ordered In$_{0.25}$Al$_{0.75}$P (P-43m, No. 215), Pt incorporated on the Al sublattice, ordered alloy, elemental reference states for all atomic chemical potentials | r2SCAN with HSE06 band edges (remark: not checked against measurements) | formation energy with Fermi level in mid gap 2.40 eV | most stable charge with Fermi level in mid gap 0.00 e
alpha-quartz GeO2 (P3121), Co on Ge's site, with the pure elements as reservoirs | rev-vdW-DF2 with HSE06 band edges (remark: not checked against measurements) | formation energy with Fermi level in mid gap 3.58 eV | most stable charge with Fermi level in mid gap 0.00 e
tetragonal PbTiO3 (P4mm), Pd on Ti's site, with the pure elements as reservoirs | r2SCAN with HSE06 band edges (remark: not checked against measurements) | formation energy with Fermi level in mid gap 9.02 eV | most stable charge with Fermi level in mid gap -2 e
ordered ZnSe$_{0.25}$S$_{0.75}$ (P-43m, No. 215), H incorporated on the S sublattice, ordered alloy, elemental reference states for all atomic chemical potentials | hybrid DFT (HSE06) (remark: not checked against measurements) | formation energy with Fermi level in mid gap 2.97 eV | most stable charge with Fermi level in mid gap 1 e | formation energy with Fermi level at valence band top (charge +1) 1.45 eV | formation energy with Fermi level at valence band top (charge -1) 5.89 eV
ordered AlSb$_{0.125}$As$_{0.875}$ (F-43m, No. 216), F interstitial, ordered alloy, elemental reference states for all atomic chemical potentials | rev-vdW-DF2 with HSE06 band edges (remark: a lower state may be missing; not checked against measurements) | formation energy with Fermi level in mid gap -3.26 eV | most stable charge with Fermi level in mid gap -1 e
luzonite Ga$_{0.75}$Al$_{0.25}$As (P-43m, No. 215), H incorporated on the As sublattice, ordered alloy, elemental reference states for all atomic chemical potentials | hybrid DFT (HSE06) (remark: not checked against measurements) | formation energy with Fermi level in mid gap 3.39 eV | most stable charge with Fermi level in mid gap 0.00 e | formation energy with Fermi level at valence band top (charge +2) 2.01 eV | formation energy with Fermi level at valence band top (charge 0) 3.39 eV | formation energy with Fermi level at valence band top (charge -2) 5.79 eV
ordered In$_{0.25}$Al$_{0.75}$As (P-43m, No. 215), P incorporated on the Al sublattice, ordered alloy, elemental reference states for all atomic chemical potentials | r2SCAN with HSE06 band edges (remark: not checked against measurements) | formation energy with Fermi level in mid gap 3.17 eV | most stable charge with Fermi level in mid gap 1 e
ordered Hf$_{0.5}$Zr$_{0.5}$O$_2$ (P-1, No. 2), Pd interstitial, ordered alloy, elemental reference states for all atomic chemical potentials | r2SCAN with HSE06 band edges (remark: a lower state may be missing; not checked against measurements) | formation energy with Fermi level in mid gap 3.45 eV | most stable charge with Fermi level in mid gap 2 e
ordered AlSb$_{0.75}$As$_{0.25}$ (P-43m, No. 215), Nb incorporated on the Al sublattice, ordered alloy, elemental reference states for all atomic chemical potentials | hybrid DFT (HSE06) (remark: a hybrid suits this metal reservoir poorly; not checked against measurements) | formation energy with Fermi level in mid gap 2.06 eV | most stable charge with Fermi level in mid gap 0.00 e | formation energy with Fermi level at valence band top (charge +1) 1.89 eV | formation energy with Fermi level at valence band top (charge 0) 2.06 eV | formation energy with Fermi level at valence band top (charge -1) 3.45 eV
zinc-blende InSb (F-43m, No. 216), Br incorporated on the Sb sublattice, atoms exchanged with reservoirs of the pure elements | rev-vdW-DF2 with HSE06 band edges (remark: an unsure finite-size correction; not checked against measurements) | formation energy with Fermi level in mid gap -0.27 eV | most stable charge with Fermi level in mid gap 2 e
rhombohedral YOF (R-3m), Se on O's site, with the pure elements as reservoirs | rev-vdW-DF2 with HSE06 band edges (remark: not checked against measurements) | formation energy with Fermi level in mid gap 6.19 eV | most stable charge with Fermi level in mid gap 0.00 e
tausonite (O$_3$SrTi), vanadium incorporated on the Ti sublattice, atoms exchanged with reservoirs of the pure elements | r2SCAN with HSE06 band edges (remark: not checked against measurements) | formation energy with Fermi level in mid gap 1.59 eV | most stable charge with Fermi level in mid gap 1 e
PbZrO3 (Pbam), interstitial Na, with the pure elements as reservoirs | r2SCAN with HSE06 band edges (remark: a lower state may be missing; not checked against measurements) | formation energy with Fermi level in mid gap 0.01 eV | most stable charge with Fermi level in mid gap 1 e
Pb2ZrTiO6 (R3m), Ag on Pb's site, on the 3a site with 9 O neighbours at a mean 2.77 Å, with the pure elements as reservoirs | hybrid DFT (HSE06) (remark: not checked against measurements) | formation energy with Fermi level in mid gap 1.70 eV | most stable charge with Fermi level in mid gap -1 e | formation energy with Fermi level at valence band top (charge +1) 2.37 eV | formation energy with Fermi level at valence band top (charge -1) 3.66 eV | formation energy with Fermi level at valence band top (charge -2) 6.97 eV
rock-salt PbS, W incorporated on the Pb sublattice, atoms exchanged with reservoirs of the pure elements | rev-vdW-DF2 with HSE06 band edges (remark: not checked against measurements) | formation energy with Fermi level in mid gap 1.82 eV | most stable charge with Fermi level in mid gap 4 e
c-BN, Ar interstitial, atoms exchanged with reservoirs of the pure elements | hybrid DFT (HSE06) (remark: a lower state may be missing; not converged with the cell's size; not checked against measurements) | formation energy with Fermi level in mid gap 24.91 eV | most stable charge with Fermi level in mid gap 1 e | formation energy with Fermi level at valence band top (charge +2) 19.46 eV | formation energy with Fermi level at valence band top (charge +1) 22.02 eV | formation energy with Fermi level at valence band top (charge 0) 25.09 eV | formation energy with Fermi level at valence band top (charge -2) 34.82 eV
cubic TeZn, Pd interstitial, atoms exchanged with reservoirs of the pure elements | hybrid DFT (HSE06) (remark: a lower state may be missing; a hybrid suits this metal reservoir poorly; not checked against measurements) | formation energy with Fermi level in mid gap 0.50 eV | most stable charge with Fermi level in mid gap 0.00 e | formation energy with Fermi level at valence band top (charge +1) 0.36 eV | formation energy with Fermi level at valence band top (charge 0) 0.50 eV
ordered Ga$_{0.75}$Al$_{0.25}$P (P-43m, No. 215), W incorporated on the Ga sublattice, ordered alloy, elemental reference states for all atomic chemical potentials | r2SCAN with HSE06 band edges (remark: not checked against measurements) | formation energy with Fermi level in mid gap 3.17 eV | most stable charge with Fermi level in mid gap 1 e
ferroelectric LiO$_3$Ta, Sr incorporated on the Ta sublattice, atoms exchanged with reservoirs of the pure elements | r2SCAN with HSE06 band edges (remark: not converged with the cell's size; not checked against measurements) | formation energy with Fermi level in mid gap 5.91 eV | most stable charge with Fermi level in mid gap -3 e
ordered Mg$_{0.5}$Zn$_{0.5}$O (Pmc2$_1$, No. 26), La incorporated on the Mg sublattice, ordered alloy, elemental reference states for all atomic chemical potentials | hybrid DFT (HSE06) (remark: a hybrid suits this metal reservoir poorly; not checked against measurements) | formation energy with Fermi level in mid gap -1.54 eV | most stable charge with Fermi level in mid gap 1 e | formation energy with Fermi level at valence band top (charge +1) -3.47 eV
B-Nb2O5 (C2/c), Zn on Nb's site, with the pure elements as reservoirs | rev-vdW-DF2 with HSE06 band edges (remark: not checked against measurements) | formation energy with Fermi level in mid gap 7.65 eV | most stable charge with Fermi level in mid gap -3 e
ferroelectric LiNbO3 (R3c), Ir on Nb's site, with the pure elements as reservoirs | rev-vdW-DF2 with HSE06 band edges (remark: not checked against measurements) | formation energy with Fermi level in mid gap 8.10 eV | most stable charge with Fermi level in mid gap 0.00 e
ordered Ga$_{0.5}$Al$_{0.5}$Sb (P-4m2, No. 115), Cd incorporated on the Ga sublattice, ordered alloy, elemental reference states for all atomic chemical potentials | r2SCAN+rVV10 with HSE06 band edges (remark: not checked against measurements) | formation energy with Fermi level in mid gap 0.53 eV | most stable charge with Fermi level in mid gap -1 e
Al$_7$BN$_8$ (Cm, No. 8), Pd incorporated on the Al sublattice, chemically ordered alloy, 4b position with a first shell of 4 N at a mean radius of 1.90 Å, growth most favourable to this defect, μ − μ$_{element}$ = -0.13 eV for Pd and -2.23 eV for Al | r2SCAN with HSE06 band edges (remark: the host itself is unstable; the chemical potentials are unsure; not checked against measurements) | formation energy with Fermi level in mid gap 4.59 eV